Computed values

Si(100)-(2×1) slab fully H-capped at the dimers, one H per dimer atom, etch step (*Si)2(*SiH)GeF + HF(g) → (*Si)2GeF2 + *SiH2 (HF breaking the Ge-Si dimer bond; Ge in place of the reacting Si atom), 1.18 nm² slab cell by transition-state theory on ωB97M-V//r²SCAN+rVV10 (remark: r2SCAN+rVV10 missed its lab check on barriers) -> log10(rate/s⁻¹) per free site, from the gas at 1 Torr and 25 °C -17.7, log10(rate/s⁻¹) per free site, from the gas at 1 Torr and 250 °C -8.8, log10(rate/s⁻¹) per free site, from the gas at 1 Torr and 600 °C -3.9, base-10 logarithm of the forward rate constant in s⁻¹ at 25 °C, with the adsorbed state as the initial state -15.0, base-10 logarithm of the forward rate constant in s⁻¹ at 250 °C, with the adsorbed state as the initial state -3.1, base-10 logarithm of the forward rate constant in s⁻¹ at 600 °C, with the adsorbed state as the initial state 3.2
single-silanol-terminated (101) surface of α-cristobalite SiO2 with a hydroxyl density of 4.9 nm⁻², etch step (*O)3Si(OH) + H2O(g) → (*O)2Si(OH)2 + *OH (H2O breaking the Si-O back bond, with a neighbouring group of the surface as the proton's relay), A_cell = 1.63 nm² by transition-state theory on r²SCAN+rVV10 (remark: this method missed its lab check on barriers; a higher saddle may lie on the way; a lower path may exist) -> log10(r/s⁻¹) for barrier crossing per vacant site from the gas at 1 Torr and 250 °C -14.0, log10(r/s⁻¹) for barrier crossing per vacant site from the gas at 1 Torr and 600 °C -7.9, log10 of the forward rate constant (s⁻¹) at 25 °C, starting from the adsorbed reactant -26.0, log10 of the forward rate constant (s⁻¹) at 250 °C, starting from the adsorbed reactant -9.8, log10 of the forward rate constant (s⁻¹) at 600 °C, starting from the adsorbed reactant -1.2